Simulation summary

formula & symmetry & theory & remark & formation energy from the elements [eV atom⁻¹] \\
\hline
ScInAl2N4 & P2/m & DFT (PBEsol) & - & -1.07 \\
Hg3SSeTe & Imm2, #44 & DFT (r2SCAN) & - & -0.21 \\
Zn2BN2Cl & C2/c, #15 & DFT (r2SCAN) & - & -0.73 \\
Na3Ag3As2 & R-3m, #166 & DFT (r2SCAN) & - & -0.35 \\
CaBiS2Br & C2/m & DFT (LDA) & doubtful: it includes the strain energy of another functional's geometry & -1.39 \\
Ti3Ir2NiAl3 & P-62m, #189 & DFT (PBEsol) & - & -0.79 \\
FeCN2 & R-3m & DFT (r2SCAN) & - & 0.02 \\
Sb2S2Te & C2/m, #12 & TM & doubtful: it includes the strain energy of another functional's geometry & -0.18 \\
CsBa2O6I & R3, #146 & SevenNet-0 (machine-learned potential) & - & -1.71 \\
SrGe2Br6 & C2/m & SCAN & doubtful: it includes the strain energy of another functional's geometry & -1.28 \\
Ca4GeS5 & I4 & DFT (r2SCAN) & - & -2.01 \\
TaPt & Cmcm, #63 & TM & - & -0.52 \\
La3Tl3Se2STe3 & Cm & rVV10 & doubtful: it includes the strain energy of another functional's geometry & -1.32 \\
Sc6Sn2O & Fm-3m, #225 & hybrid DFT (HSE06) & - & -1.05 \\
Ge2BiInTe5 & Cm, #8 & rSCAN & doubtful: it includes the strain energy of another functional's geometry & -0.13 \\
HfCuAl & Immm, #71 & DFT (r2SCAN) & - & -0.34 \\
Rb2AuCuSe2 & C2/m & PET-OMAD-S (machine-learned potential) & - & -0.67 \\
BaYAgSSe2 & Cmcm, #63 & optB86b-vdW & doubtful: it includes the strain energy of another functional's geometry & -1.70 \\
Nb2Se5 & C2/c, #15 & DFT (PBEsol) & - & -0.53 \\
Ti2MoCu & P4/mmm & DFT (r2SCAN) & - & -0.14 \\
ZnSc2SeTe3 & P1, #1 & vdW-DF2 & - & -0.99 \\
AgAlSe2 & P42/m, #84 & DFT (r2SCAN) & - & -0.67 \\
Pb2ZnSe3 & Cc, #9 & DFT (r2SCAN) & - & -0.59 \\
WV2SiC4 & P3m1 & rSCAN & doubtful: it includes the strain energy of another functional's geometry & 0.07 \\